First-principles data

According to r²SCAN, Ag8ZnAl2 (C2/m) has an absorption of a small sphere in water (400 to 700 nm) of 21 μm²/μm³ and an absorption of a small sphere in water (700 to 1350 nm) of 1.7 μm²/μm³.
According to r²SCAN, La2FeZnC (P4/mmm) has a bulk modulus of 76 GPa.
At the r²SCAN level, orthorhombic Sc-Zr-Al compound ScZrAl2 (No. 38) shows a states at the Fermi level of 0.71 per eV per atom.
At the r²SCAN level, monoclinic Ir-Pd-Pt compound IrPd8Pt2 (No. 12) shows a states at Fermi level with spin-orbit coupling of 1.43 per eV per atom.
At the r²SCAN level, Ba2Pt6ZnB (R-3m) shows a colour CIELAB (L*) of 77, a colour CIELAB (a*) of 1, a colour CIELAB (b*) of 2 and a colour CIELAB (C*) of 2.
At the r2SCAN+rVV10 level, Pd2TeSe3 (C2/m) shows a reflectance (450 nm) of 70 %, a reflectance (550 nm) of 73 %, a reflectance (633 nm) of 70 % and a reflectance (650 nm) of 69 %.
At the r²SCAN level, tetragonal yttrium nickel rhodium germanide (Y2Ni3RhGe4) (No. 115) shows an electrons per atom (filled shells, Y 4d) of 2.1, a band centre from the Fermi level (filled shells, Y 4d) of -2.87 eV, an electrons per atom (filled shells, Ni 3d) of 8.9, a band centre from the Fermi level (filled shells, Ni 3d) of -2.32 eV, an electrons per atom (filled shells, Rh 4d) of 8.4 and a band centre from the Fermi level (filled shells, Rh 4d) of -3.03 eV.
At the r²SCAN level, cubic Au-Zn compound AuZn7 (No. 225) shows a states at Fermi level with spin-orbit coupling of 0.31 per eV per atom.
According to r²SCAN, trigonal Y-Ag-Ga-Al compound YAgGa2Al2 (No. 164) has a wavelength (dip in reflectance) of 460 nm and a reflectance (dip in reflectance) of 57 %.
According to r²SCAN, monoclinic ClH5Na6 (No. 12) has a mean Bader charge (Na) of 0.84 e, a mean Bader charge (H) of -0.82 e and a mean Bader charge (Cl) of -0.92 e.
According to r2SCAN+rVV10, rhombohedral Br8CsGe2Np (No. 148) has an electron density of states mass of 5.1 m_e, an effective density of conduction states at 300 K of 2.9e+20 per cm³, a distance to the next conduction band of its spin of 0.06 eV, a distance to the conduction bottom of the other spin of 0.34 eV, a hole mass of 16 m_e and a hole density of states mass of 7.1 m_e.
At the r²SCAN level, chalcocyanite (CuO4S) shows a mean Bader basin volume (Cu) of 9.3 Å³, a mean Bader basin volume (S) of 3.5 Å³ and a mean Bader basin volume (O) of 13.8 Å³.
According to r²SCAN, monoclinic Hf-Au-Ga compound Hf3Au2Ga4 (No. 12) has a mean Bader charge (Hf) of 1.44 e, a mean Bader charge (Au) of -1.48 e and a mean Bader charge (Ga) of -0.34 e.
According to r²SCAN, monoclinic cobalt ruthenium arsenide (CoRuAs4) (No. 10) has a nearest neighbours (Co–As) of 2.35 Å and a nearest neighbours (Ru–As) of 2.46 Å.
At the r2SCAN+U+rVV10 level, Co2NpBr8 (C2/m) shows a volume of 31.3 Å³/atom.
According to r2SCAN with spin–orbit coupling, C20H12FeN8Pt (P-1) has a valence spin splitting of 0.00 meV, a valence spin splitting coefficient α of 0.00 eV Å, a conduction spin splitting of 0.00 meV and a conduction spin splitting coefficient α of 0.00 eV Å.
According to r²SCAN, ScIr6Si4 (P-6m2) has a mean interband ε2 from 800 to 2500 nm of 27.
At the r²SCAN level, Zr4VN4 (I4/m) shows a field gradient Vzz (Zr) of -2.79 ×10²¹ V/m², a field gradient's asymmetry (Zr) of 0.11, a quadrupole coupling size (Zr) of 11.9 MHz, a highest NQR line (Zr) of 3.55 MHz, a field gradient Vzz (V) of -2.50 ×10²¹ V/m² and a field gradient's asymmetry (V) of 0.00.
At the r²SCAN level, orthorhombic Ti-Ta-Rh compound Ti3Ta2Rh (No. 65) shows a mean Bader charge (Ti) of 1.08 e, a mean Bader charge (Ta) of -0.75 e and a mean Bader charge (Rh) of -1.75 e.
According to r²SCAN, Ag2Nb3AsS6 (Amm2) has a mean interband ε2 from 800 to 2500 nm of 6.8.
According to r²SCAN, Li2BaCaAs2 (P-3m1) has a mean electron effective mass of 0.49 m_e.
At the r2SCAN+rVV10 level, monoclinic C15H14N4O (No. 4) shows a distance to the next valence band of 0.07 eV.
According to r²SCAN, tetragonal La-Pd-Au compound LaPd4Au2 (No. 139) has an elastic constant (C11) of 175 GPa, an elastic constant (C12) of 142 GPa, an elastic constant (C13) of 106 GPa, an elastic constant (C33) of 198 GPa, an elastic constant (C44) of 33.8 GPa and an elastic constant (C66) of 52.2 GPa.
At the r2SCAN+U level, YNi2PaO6 (P21/c) shows a formation energy of -2.70 eV/atom.